{"compound": "tetragonal TiV2Sn", "space_group": "P4_2/mmc, No. 131", "system": "119Sn Mössbauer effect", "method": "r²SCAN", "isomer shift against CaSnO3 or SnO2 (Sn) [mm/s]": 1.46, "quadrupole splitting (Sn) [mm/s]": 0.42, "field gradient Vzz (Sn) [×10²¹ V/m²]": -4.97, "field gradient's asymmetry (Sn)": 0.43}
{"compound": "Hf2GeP", "space_group": "P63/mmc", "method": "r²SCAN", "elastic constant (C11) [GPa]": 190, "elastic constant (C12) [GPa]": 86.0, "elastic constant (C13) [GPa]": 106, "elastic constant (C33) [GPa]": 242, "elastic constant (C44) [GPa]": 121}
{"compound": "RbTlAgCl3", "space_group": "P21/m", "method": "r2SCAN+rVV10 shifted to the HSE06 gap", "onset of direct absorption at 1 per μm [eV]": 3.82, "calculated onset above band gap [eV]": 0.31, "onset of direct absorption at 10 per μm [eV]": 4.81, "direct absorption at 589 nm [per μm]": 0.00, "efficiency of an ideal solar cell 0.5 μm thick by direct absorption [%]": 0.3}
{"compound": "monoclinic NaSr2AlP3", "space_group": "C2/m, No. 12", "method": "r²SCAN", "elastic constant (C44) [GPa]": 32.1, "elastic constant (C55) [GPa]": 33.3, "elastic constant (C66) [GPa]": 31.7, "elastic constant (C15) [GPa]": -0.3, "elastic constant (C25) [GPa]": 1.9, "elastic constant (C35) [GPa]": 1.0}
{"compound": "tetragonal Sr2Mg4Zn3Ga", "space_group": "P-4m2, No. 115", "method": "r²SCAN", "colour CIELAB (L*)": 87, "colour CIELAB (a*)": 4, "colour CIELAB (b*)": 11, "colour CIELAB (C*)": 12}
{"compound": "monoclinic ordered Sr0.5Ca0.5SnS2", "space_group": "P2/m, No. 10", "method": "r2SCAN+rVV10", "mean Bader basin volume (Sr) [Å³]": 18.1, "mean Bader basin volume (Ca) [Å³]": 13.8, "mean Bader basin volume (Sn) [Å³]": 22.8, "mean Bader basin volume (S) [Å³]": 30.7}
{"compound": "tetragonal La2Ni4CuP3", "space_group": "P-4m2, No. 115", "method": "r²SCAN", "resistivity times mean free path along worst axis [×10⁻¹⁶ Ω m²]": 60.3}
{"compound": "tetragonal ordered Pd3In0.25Ga0.75", "space_group": "P4/mmm, No. 123", "method": "r²SCAN", "electrons per atom (filled shells, Pd 4d)": 9.3, "band centre from the Fermi level (filled shells, Pd 4d) [eV]": -2.65, "electrons per atom (filled shells, In 5s)": 1.1, "band centre from the Fermi level (filled shells, In 5s) [eV]": -6.05, "electrons per atom (filled shells, In 5p)": 1.9, "band centre from the Fermi level (filled shells, In 5p) [eV]": -3.64}
{"compound": "monoclinic Ca2PaScP4", "space_group": "P2/m, No. 10", "method": "r²SCAN", "mean electron mass [electron masses]": 0.42}
{"compound": "HoRuGa3", "space_group": "Pm-3m", "system": "99Ru Mössbauer spectrum", "method": "r²SCAN", "isomer shift against Ru metal (Ru) [mm/s]": -0.41, "quadrupole coupling (Ru) [mm/s]": 0.23, "field gradient Vzz (Ru) [×10²¹ V/m²]": 2.96, "field gradient's asymmetry (Ru)": 0.00}
{"compound": "rhombohedral Y8CTe3S3", "space_group": "R-3m, No. 166", "method": "r2SCAN+rVV10", "states at Fermi level with spin-orbit coupling [per eV per atom]": 0.48}
{"compound": "Ca2RuInN", "space_group": "P4/mmm", "method": "r²SCAN", "field gradient Vzz (N) [×10²¹ V/m²]": -4.57, "field gradient's asymmetry (N)": 0.00, "quadrupole coupling size (N) [MHz]": 2.26, "highest NQR line (N) [MHz]": 1.70}